Computed values

tetragonal Rb₂CoPdF₆ in P4/mmm by r²SCAN+U -> maximum local magnetic moment 2.59 μ_B, saturation magnetic polarisation J_s 0.00 T
MnCrCl4 in Fdd2 by r²SCAN+U -> maximum local magnetic moment 4.48 μ_B, saturation magnetic polarisation J_s 0.34 T, E(lowest non-FM order) − E(FM) -10 meV per magnetic atom
tetragonal MnPO₄ in I-4 by r²SCAN+U -> maximum local magnetic moment 3.27 μ_B, saturation magnetic polarisation J_s 0.00 T, E(lowest non-FM order) − E(FM) -1.3 meV per magnetic atom
tetragonal Ta₄FeP in P4/mcc by r2SCAN meta-GGA (remark: the magnetic order is undecided) -> maximum local magnetic moment 1.39 μ_B, saturation magnetic polarisation J_s 0.00 T, magnitude of the spin polarization at the Fermi level 0.0 %, E(lowest non-FM order) − E(FM) -2 meV per magnetic atom